{"compound": "α-cristobalite SiO2(101) with 4.9 single silanols per nm²", "system": "reaction O-Zr(NEtMe)3* + N2H4 → O-Zr(NEtMe)2(NHNH2)* + HNEtMe (co-reactant's ligand exchange; following O-H* + Zr(NEtMe)4 → O-Zr(NEtMe)3* + HNEtMe; the grafted Zr is bonded to one O and one OH of the surface), 1.63 nm² cell", "method": "HSE06-D3(BJ)//r2SCAN+rVV10", "calculated electronic gap of the thin slab model with its surface states prior to the reaction step [eV]": 4.36, "top of the slab's occupied states referenced to vacuum before the step [eV]": -5.38, "lowest unoccupied energy level of the starting slab with respect to vacuum [eV]": -1.03}